DFT results

We ran an optimally tuned hybrid (PBE-based) on wurtzite AlN (P63mc) and found that its calculated optimally tuned hybrid-functional separation between the lowest direct gap and the fundamental gap is 0.00 eV, its optimally tuned short-range exact-exchange fraction is 30.0 % and its spread of the Wannier function used for tuning is 1.29 Å².